Computed values

Calculations on cubic AlFe₂Mo [Fm3̄m] with MS2 (remark: not the ground state) yield an E_f of -0.18 eV per atom.
With MS1, we obtain for monoclinic SnPbSr₂O₆ [P2₁/c] (remark: doubtful: it includes the strain energy of another functional's geometry) an E_f of -2.06 eV per atom.
With PET-OMat-S (machine-learned potential), we obtain for rhombohedral Au₃Sr₂Si [R3̄m] an E_f of -0.54 eV per atom.
With rVV10, we obtain for trigonal Pt₃TeSe₅ [P3m1] an E_f of -0.34 eV per atom.
Calculations on cubic Cr₂W [Fd3̄m] with r2SCAN+rVV10 yield an E_f of 0.27 eV per atom.
Calculations on InScGe2O7 [C2] with SevenNet-l3i5 (machine-learned potential) yield an E_f of -2.08 eV per atom.
Calculations on In2Ga2AlSb5 [R3m] with GGA-PBEsol yield an E_f of -0.08 eV per atom.
Calculations on monoclinic AgNaSeTe₂ [C2/c] with GGA-PBEsol yield an E_f of -0.24 eV per atom.